First-principles data

EtSH adsorbed on Cu(100), with half a layer of Cl in fourfold hollows (c(2×2)) (0.99 intact molecules per nm²) was studied in r2SCAN+rVV10, where its minimum nonbonded S(ads)···Cl(surf) distance equals 3.58 Å.